First-principles data

Ti2CrLiO6 (No. 146)
functional: r2SCAN
site magnetic moment (max.): 2.38 μB
magnetic polarization J: 0.00 T
energetic preference for ferromagnetism over the lowest-lying alternative ordering: -4 meV per magnetic atom

FeBa3O5 (No. 97)
functional: r2SCAN
V/N: 17.4 Å³ per atom